Calculated properties

C4H4I2ZnN2 (C2/c), on the lattice of C4H4I2HgN2
functional: DFT-LDA
hole eff. mass (directional harmonic avg.): 0.738 mₑ

AgBi2S3Cl (P21/m), -1% biaxial strain in the (001) plane
functional: rSCAN
hole eff. mass (directional harmonic avg.): 0.511 mₑ